Simulation summary

Al on Ga's site next to F on N's site in wurtzite GaN (P63mc) (charge +1, spin 1/2, about Cs symmetry, nucleus: Ga with 3 N at 1.94 Å, with the most spin) was studied in r2SCAN on HSE06 geometries (remark: this charge is never the stable one), where its e²qQ/h for ⁶⁹Ga equals 34.6 MHz and its spin density integrated over the atom's Voronoi cell equals 0.332 electrons.